Calculations on Ag2HgGeTe4 (space group I-42m) (+1.5% biaxial strain in the (100) plane) with PET-OMat-S+D3(BJ) (machine-learned potential) yield a wavenumber of the lowest-lying optical phonon at the Brillouin zone centre (negative if imaginary) of 17.05 cm-1. Calculations on Li2Hg2PSb (space group R3m) with HISS+SOC yield an atomic volume of 21.4 Å³ per atom. With EAM (force field), we obtain for Al4CoNi (space group P2/m) a largest normal-mode wavenumber at the simulation cell's Brillouin-zone center of 301.9 cm-1. Calculations on intermetallic VCr (space group Pm-3m, cubic) with DFT (LDA) yield a ΔHf of -0.09 eV atom⁻¹. With DFT-r2SCAN, we obtain for ordered Ba0.5Ca0.5Ge2Se5 (space group P1, triclinic) a ΔHf of -0.74 eV atom⁻¹. Calculations on titanium selenide (TiSe) (space group Pnma, orthorhombic) with LDA (VWN) yield a density of states N(E) averaged over approximately EF ± 0.4 eV of 0.656 states/eV per atom. Calculations on intermetallic PdNiSn4 (space group P4/mmm, tetragonal) with DFT-PBEsol yield a wavenumber of the lowest-lying optical phonon at the Brillouin zone centre (negative if imaginary) of 71.36 cm-1. Calculations on MoRu3 (space group Pmm2) with HISS yield a density of states N(E) averaged over approximately EF ± 0.2 eV of 0.670 states/eV per atom and an avg. Fermi velocity vF of 5.815 10⁵ m/s. Calculations on intermetallic InZn2 (space group R-3m, rhombohedral) with MACE-MPA-0 (machine-learned potential) (remark: doubtful: the cell is unstable against strain in DFT) yield a C11 of 39.53 GPa, a C12 of 39.26 GPa, a C13 of 38.69 GPa, a C33 of 52.78 GPa and a C44 of 15.56 GPa. Calculations on TlAsF4 (space group C2) with SevenNet-l3i5 (machine-learned potential) yield an atomic volume of 21.0 Å³ per atom. Calculations on GaAl2P2Sb (space group P3m1, trigonal) with PET-MAD-S 1.6 (machine-learned potential) (remark: without LO-TO splitting) yield a highest-frequency Γ mode without LO–TO splitting of 420 cm-1. Calculations on titanium silicide (TiSi) (space group P63/mmc, hexagonal) with DFT-PBEsol yield an atomic volume of 14.6 Å³ per atom. Calculations on silver indium fluoride (Ag2InF5) (space group Immm, orthorhombic) with DFT-r2SCAN yield an atomic volume of 14.8 Å³ per atom. With DFT-PBEsol, we obtain for ordered HgIn0.5Al0.5I2 (space group P1, triclinic) (+1.5% biaxial strain in the (001) plane) (remark: without LO-TO splitting) a highest-frequency Γ mode without LO–TO splitting of 332 cm-1. Calculations on yttrium zirconium nitride (Y2ZrN3) (space group I4/mmm, tetragonal) with DFT-r2SCAN (remark: without LO-TO splitting) yield a highest-frequency Γ mode without LO–TO splitting of 553 cm-1. With PET-MAD-S 1.6 (machine-learned potential), we obtain for Hg5S4Te (space group R3m) a ΔHf of -0.20 eV atom⁻¹.